Simulation summary

r²SCAN predicts that Mg₅Al₆O₁₄ (Pmma) has a net spin moment of 0.0 μB per atom.
r2SCAN+rVV10 predicts that In2AsP (P2/m) has a net spin moment of 0.0 μB per atom.
r²SCAN gives ZnNi₃O₇ (R3̄) a net spin moment of 0.0 μB per atom.
r2SCAN+rVV10 gives LiGaGe₆ (P6₁) a net spin moment of 0.0 μB per atom.
GGA-PBEsol predicts that CoNiP4 (P21212) has a net spin moment of 0.0 μB per atom.
GGA-PBEsol gives Ti₅PS₄ (P6̄m2) a net spin moment of 0.0 μB per atom.
r²SCAN predicts that SrRu₂As₂ (I4/mmm) has a net spin moment of 0.0 μB per atom.
r²SCAN predicts that Ir₃Sn₂Bi (P6̄2m) has a net spin moment of 0.0 μB per atom.
vdW-DF-cx predicts that MgZr₃N₂Cl₆ (P3m1) has a net spin moment of 0.0 μB per atom.
r²SCAN gives Na4NbO4 (I-42m) a net spin moment of 0.0 μB per atom.
r2SCAN+U predicts that NiPtO₄ (Cmmm) (remark: the magnetic order is undecided) has a net spin moment of 0.0 μB per atom.
r²SCAN gives Ca8MnGe (P4/nmm) a net spin moment of 0.0 μB per atom.
r²SCAN gives TiTaO4 (Pmn21) (remark: the magnetic order is undecided) a net spin moment of 0.2 μB per atom.
r²SCAN predicts that LiSc₅Zr₃N₉ (Cm) has a net spin moment of 0.0 μB per atom.
r²SCAN gives Sr2GaIrAsO3 (P4/nmm) a net spin moment of 0.0 μB per atom.
r²SCAN gives ternary skutterudite Co₂Sn₃Se₃ a net spin moment of 0.0 μB per atom.
r²SCAN predicts that Mg4Al2Te7 (P21) has a net spin moment of 0.0 μB per atom.
vdW-DF3-opt2 gives K₂PdTeSe (Imm2) a net spin moment of 0.0 μB per atom.
r²SCAN gives BaPbLa₂Ga₂O₈ (P2₁) a net spin moment of 0.0 μB per atom.
r2SCAN+rVV10 gives Ta₅Sn₂Si (I4/mcm) a net spin moment of 0.0 μB per atom.
r2SCAN+rVV10 gives CsAu (P6₃/mmc) a net spin moment of 0.0 μB per atom.
r²SCAN gives Pd₈H₇ (Fm3̄m) a net spin moment of 0.0 μB per atom.
r²SCAN predicts that Tl₂La₄Ag₄Te₉ (C2/m) has a net spin moment of 0.0 μB per atom.
r²SCAN predicts that AgSbO₃ (F4̄3m) has a net spin moment of 0.0 μB per atom.
r2SCAN+rVV10 predicts that Mn₄Sb₂S₇ (P1̄) has a net spin moment of 0.0 μB per atom.
r2SCAN+rVV10 gives Ta8WOsSb2 (P4mm) a net spin moment of 0.0 μB per atom.
r²SCAN gives Zr₆RuSi₂ (P6̄2m) a net spin moment of 0.0 μB per atom.
r²SCAN gives Ac2Pt2O7 (Fd-3m) a net spin moment of 0.0 μB per atom.
GGA-PBEsol predicts that Ti5Si3 (I4/mcm) has a net spin moment of 0.0 μB per atom.
r2SCAN+rVV10 gives Rb2Tl2HgMn5Te8 (P21212) a net spin moment of 0.0 μB per atom.
r²SCAN predicts that Be₃As₂ (P4̄m2) has a net spin moment of 0.0 μB per atom.
r²SCAN predicts that Hf₂BeB₃ (Fmmm) has a net spin moment of 0.0 μB per atom.